Calculated properties

## amorphous InGaZnO4 surface with 6.9 OH groups per nm², loss peak (mostly the antisymmetric C-H stretch of CH3 bonded to Al) in the infrared difference spectrum (after less before, reacting groups only, field normal to the surface, 20 cm-1 line width) of the step O-H* + O-AlMe2* → (O)2AlMe* + CH4 (earlier: AlMe3 monomer binds at O-H and loses Me as CH4), computational cell 1.2 nm² in area
r2SCAN+rVV10 results
remark: such values missed their lab check in r2SCAN+rVV10; one small patch, and a learned potential made the glass; noisy force constants; the product may have lower forms
harmonic vibrational wavenumber ν̃: 3060 cm⁻¹

## gas-phase conversion of GeClI3 to GeI4 via protonolysis by HI with release of HCl
r2SCAN-D4//ωB97X-D3(BJ) results
ΔH_rxn at 298 K: -8.6 kJ mol⁻¹

## β-Si3N4(0001) with 6.0 NH2 and 6.0 NH per nm², reaction N-H* + ZrCp(NMe2)3 → N-Zr(NMe2)3* + CpH (first ligand exchange), 1.50 nm² cell
r2SCAN+rVV10 results
ZPE contribution to E_a (from the adsorbed state): -0.18 eV
zero-point correction to E_TS − E(separated reactants): -0.18 eV
ΔZPE_ads (pre-reaction state): 0.00 eV
change in zero-point energy from isolated reactants to isolated products: -0.07 eV

## wurtzite gallium mononitride (P6₃mc), technetium atom occupying a gallium lattice site, charge +2, spin 1, about C3v symmetry, nucleus: Ga with 4 N at 1.93 to 2.03 Å, 3.26 Å from the atom with the most spin, mean of 3 alike
PBEsol on HSE06 geometries results
remark: the isotropic part lacks core polarization
⁶⁹Ga isotropic hyperfine coupling: 26.8 MHz
⁶⁹Ga anisotropic hyperfine parameter b (A∥ = a + 2b): 3.38 MHz

## elementary step CH3C(O)CHC(CH2)O* + O* → CH2C(O)CHC(CH2)O* + OH* on Ir(100)
optB88-vdW//rev-vdW-DF2 results
remark: the same calculation in rev-vdW-DF2 missed its lab check
activation barrier with respect to the separately adsorbed reactants: 0.87 eV

## CTi (Fm-3m, no. 225), added Ga atom, kick-out configuration on an C site
r2SCAN meta-GGA results
Ga Bader charge: -0.28 e
magnetic moment on the Ga atom: 0 Bohr magnetons
relaxation volume: 18.7 Å3
nearest Ga–C separation: 2.01 angstrom
nearest Ga–Ti separation: 2.36 angstrom

## NbSi2 (P6_222, no. 180), freestanding NW (wire axis ∥ [10-10], D = 0.82 nm), 30 atoms/cell, cell formula Nb10Si20, 300 K, I ∥ wire axis
PBEsol on rescaled r2SCAN geometries results
remark: not checked against measurements; its moments gain little, and may vanish with more k-points
ballistic conductance: 3.58 G₀
area-normalized ballistic conductance: 0.530 ×10¹⁵ S/m²
specific ballistic conductance (G/A) divided by its bulk value: 1.52
conductivity normalised by its bulk value at the same constant τ: 1.48
majority-spin ballistic conductance fraction G_maj/(G_maj + G_min): 50 %

## an O vacancy with added F near the interface of SiO2 on relaxed Si0.5Ge0.5(001), 0.0 Å into the amorphous SiO2 from interface 1
HISS results
remark: one site in one model; a metastable level in HSE06; its depth differs with its charge; the same calculation in HSE06 missed its lab check
+1/0 CTL relative to the Si0.5Ge0.5 VBM: 0.70 eV
0/-1 CTL relative to the Si0.5Ge0.5 VBM: 0.79 eV

## amorphous In2O3, O atom (bonded to 3 In; 3.49 Å from the defect) at interstitial H (charge -1; as H on metal; nearest metals In at 1.9 Å, In at 2.8 Å, In at 2.8 Å, In at 3.1 Å and In at 3.5 Å)
r2SCAN meta-GGA results
remark: not checked against measurements; a learned potential made the glass; usually not the lowest form at this charge; without the cell's charged background, about 0.2 eV higher per unit of positive charge; with the core hole its sign may differ
initial-state oxygen 1s core-electron binding energy minus its mean value in the film without defects: 0.19 eV
change in the atom's initial-state O 1s binding energy on introducing the defect: -0.04 eV

## aqueous conversion of [Hf(C2H4NO2)(C2H5NO2)(OH)(H2O)3]²⁺ (pentagonal bipyramidal, singlet, ligand bound by 1 amine N and 2 carboxyl O, protonated at amine N) to [Hf(C2H5NO2)2(OH)2(H2O)2]²⁺ (pentagonal bipyramidal, singlet, ligand bound by 3 carboxyl O, protonated at amine N ×2), balanced by liquid water; ligand, in any protonation state: glycinate
ωB97M-V/SMD//B3LYP-D4 with 12 explicit outer waters and a learned potential's vibrations results
remark: not checked against measurements; unsure by about 10 kJ/mol
standard Gibbs free energy change at 25 °C: 23.0 kJ mol⁻¹

## reaction Rh(CH2CHCHCH2)(Cp)* → Rh(CH2CHCCH2)(Cp)* + H* on Rh(211) precovered with 7.3 CO per nm², slab area 1.78 × 10⁻¹⁴ cm² per cell
r2SCAN+rVV10//rev-vdW-DF2 results
remark: the same calculation in rev-vdW-DF2 missed its lab check on clean surfaces' barriers; the slab's lower magnetic state isn't used
activation energy from the adsorbed reactant: 0.86 eV
apparent activation energy relative to the gas-phase reactant: -2.76 eV

## rock salt GaN with Li on 12.5% of the cation sites and Ta on 12.5% of the cation sites, stress-free, one quasi-random Ga36Li6Ta6N48 cell
r2SCAN+rVV10 results
effective coordination of N atoms: 5.6
mean interatomic distance from N to its bonded neighbors: 2.108 angstrom

## ordered Hf0.5Zr0.5O2 (Pc, no. 7), W_Hf-Y_Zr complex, ordered alloy, lowest-energy configuration for each charge state
DD-r2SCAN results
remark: not checked against measurements
Ω_rel at q = 0: 2.3 Å3

## reaction MoBr4(g) + 4 SiH3Cl(g) → MoSi2(s) + SiBr4(g) + SiCl4(g) + 6 H2(g)
ωB97M(2) with measured sublimation enthalpies and rev-vdW-DF2's formation energy of the solid results
remark: the same calculation in ωB97M-V missed its lab check
ΔH_rxn(298 K): -4.80 eV

## corundum (Al2O3), Mg_Al-Y_Al complex, charge 0, spin 1/2, about C1 symmetry, nucleus: Al with 6 O at 1.80 to 1.99 Å, 1.97 Å from the atom with the most spin
HSE06 hybrid DFT results
remark: the isotropic part lacks core polarization
smallest-magnitude principal value of the ²⁷Al hyperfine tensor: -14.7 MHz
intermediate-magnitude principal component of A(²⁷Al): -15.6 MHz
²⁷Al principal hyperfine constant A_ii (largest in magnitude): -16.8 MHz

## parallel bilayer of CdI2-type ZnBr2 on GaSe in AbbA AbC stacking, anion positions in capital letters, lowest plane first, strained to remove the lattice mismatch
HSE06-D3(BJ) on r2SCAN+rVV10 geometries results
remark: not checked against measurements
electrostatic potential of the top vacuum region relative to the bottom one: 27.1 mV

## low-cristobalite SiO2(101) (single-silanol coverage: 4.9 nm⁻²), band of the C-C stretch of CH bonded to two C and Mg (the lower in wavenumber of 2 such; one mode per cell) at the reacting site after the step O-SiMe3* + MgCp2 → O-Mg(C5H5)* + Si(C5H5)Me3 (earlier: SiMe3(NMe2) binds at O-H and loses NMe2 as HNMe2), computational cell 1.6 nm² in area
DFT (PBEsol) results
remark: such values missed their lab check in r2SCAN+rVV10; the product may have lower forms
harmonic vibrational wavenumber ν̃: 1125 cm⁻¹

## amorphous In-Zn oxide (In:Zn = 1:2), In atom (bonded to 6 O; 3.60 Å from the defect) at an O vacancy holding one H (charge -1; as H on metal; the missing O was bonded to 4 Zn; nearest metals Zn at 1.6 Å, Zn at 1.6 Å, Zn at 1.8 Å, Zn at 2.1 Å and Zn at 3.3 Å)
r2SCAN meta-GGA results
remark: not checked against measurements; a learned potential made the glass; it may ionize in a larger cell; metals trap two of the electrons, and in HSE06 such forms are almost never as stable as charge +1; without the cell's charged background, about 0.2 eV higher per unit of positive charge; with the core hole its sign may differ
initial-state indium 1s core-electron binding energy minus its mean value in the film without defects: 0.09 eV
change in the atom's initial-state In 1s binding energy on introducing the defect: 0.04 eV

## reaction HI* → H* + I* on Ru(0001) precovered with 1.3 cod per nm², 1.59 nm² cell, cod: 1,5-cyclooctadiene
harmonic transition-state theory on rev-vdW-DF2 results
remark: this method missed its lab check on clean surfaces' barriers; the saddle is mainly another motion than the bond's breaking
log10(k_f/s⁻¹) at 200 °C: 11.2
log10(k_f/s⁻¹) at 300 °C: 11.5
log10(k_f/s⁻¹) at 400 °C: 11.8
common logarithm of the rate constant of the back reaction in s⁻¹ per site, at 300 °C and unit coverages: -8.4

## B3-type AlN with cation-site occupancies of 4.17% In and 4.17% Gd, unstressed, disorder represented by a single Al44In2Gd2N48 quasirandom cell
r2SCAN meta-GGA results
remark: not checked against measurements
energy above the wurtzite phase: 48.3 meV per formula unit

## Zr (P6_3/mmc, no. 194), Ir_i migration
PBEsol on r2SCAN geometries results
remark: not checked against measurements; a lower path may be missing; activation energies built on it missed their lab check
3D migration barrier: 0.33 eV

## Cl-terminated Si0.5Ge0.5(100)-(2×1) surface with one Cl per dimer atom, etch step (*Ge)(*Si)GeCl2 + Cl(g) → (*Ge)GeCl3 + *Si• (Cl• breaking the Ge-Si back bond, from the Ge side; once the site has reacted with 1 Cl2), at a site where one Ge atom starts bonded to Cl at 2.18, Cl at 2.27, Si at 2.44, Ge at 2.53 Å, 1.22 nm² cell
HSE06-D3(BJ)//r2SCAN+rVV10 with a ωB97M-V cluster correction results
remark: r2SCAN+rVV10 missed its lab check on barriers; includes the strain of a crowded layer; one random arrangement of the alloy; semilocal DFT tends to lower or remove radicals' barriers; the path was followed in a higher electronic state; the saddle may be that of another motion
ΔE‡ relative to the adsorbed state: 0.23 eV
reverse reaction barrier: 2.15 eV

## gas-phase ligand-exchange TS for SiH(CH3)3 + SiCl(CH3)3 → SiHCl(CH3)2 + Si(CH3)4, spin multiplicity 1, reaction step 1/2
ωB97X-D3(BJ) results
r(Si–C) of the scissile bond: 1.91 angstrom
bond order (Mayer) of the Si–C bond broken on going from reactants to products: 0.94
r(Si–Cl) of the scissile bond: 2.70 angstrom
bond order (Mayer) of the Si–Cl bond broken on going from reactants to products: 0.41
r_Si–Cl (bond formed during the reaction): 3.68 angstrom
Mayer bond order of the new Si–Cl bond made by the reaction: 0.04

## reaction SiI3CH3* → CH3* + SiI3* on Si/Ti-terminated C54-TiSi2(131) (axes a < b < c)
rev-vdW-DF2 results
remark: this method missed its lab check; an adsorbate has partly split; it probably has a faster way to split; only an estimate, as no saddle converged
activation energy from the adsorbed reactant: 0.63 eV